{"formula": "TiCrIr6 intermetallic", "sg": "P4/mmm", "xc": "DFT (LDA)", "orbital moment of the most magnetic element [μB]": 0.004, "Poisson's ratio (Hill average)": 0.237, "longitudinal speed of sound in a polycrystal [km/s]": 5.887, "transverse speed of sound in a polycrystal [km/s]": 3.456, "elastic Debye temperature [K]": 478.9}
{"formula": "Sr2Ta2O7 (strontium tantalum oxide)", "sg": "C2/m", "case": "cell parameters taken from Sr2Bi2O7", "xc": "DFT-r2SCAN", "calculated band gap [eV]": 4.68, "expt.": "unstrained Sr2Ta2O7 (Cmcm): band gap 4.6 eV (powder)"}
{"formula": "Sr3TiGeO7", "sg": "I4mm", "case": "on the lattice of Sr3TiSnO7", "xc": "HSEsol", "remark": "doubtful", "hole mass (harmonic mean over directions) [m_e]": 1.522}
{"formula": "B3Al4As6Bi", "sg": "Imm2", "xc": "PET-OMAD-S (machine-learned potential)", "bulk modulus [GPa]": 81}
{"formula": "C8O4S2", "sg": "Pnnm", "case": "cell parameters taken from C8O4Se2", "xc": "r2SCAN+D4", "remark": "doubtful", "mean electron effective mass [m_e]": 2.98}
{"formula": "AgLa2As2O", "sg": "C2/m", "case": "+1.6% strain applied along the [001] axis", "xc": "DFT-HSE06", "volume [Å³/atom]": 22.5}
{"formula": "NbMn8Ru3", "sg": "P3m1", "xc": "PBEsol+DMFT", "calculated band gap [eV]": 0.00}
{"formula": "InNaGeS4", "sg": "I-4", "xc": "DFT-PBEsol", "formation energy [eV/atom]": -0.65}
{"formula": "rock-salt CaO", "sg": "Fm-3m", "case": "(110) in-plane biaxial strain of -2.4%", "xc": "DFT-HSE06", "density [g/cm³]": 3.490, "mean distance to the nearest neighbour [Å]": 2.341, "shortest distance from O to its first shell of neighbours [Å]": 2.341, "longest distance from O to its first shell of neighbours [Å]": 2.388, "strain normal to the (110) plane [%]": 1.431, "expt.": "unstrained CaO (rock salt, Fm-3m): density 3.3453 g/cm³ (299 K, X-ray density)"}
{"formula": "VRh8", "sg": "I4/mmm", "xc": "GFN1-xTB (tight binding)", "volume [Å³/atom]": 13.4}
{"formula": "Ti2CoAl4", "sg": "Cm", "xc": "DFT-PBEsol", "formation energy [eV/atom]": -0.31}
{"formula": "Zn3Be3S4Te2", "sg": "P3m1", "xc": "DFT-HSE06", "lattice constant a [Å]": 3.821, "lattice constant c [Å]": 18.75, "density [g/cm³]": 4.249, "mean distance to the nearest neighbour [Å]": 2.253, "shortest distance from Zn to its first shell of neighbours [Å]": 2.340, "longest distance from Zn to its first shell of neighbours [Å]": 2.638}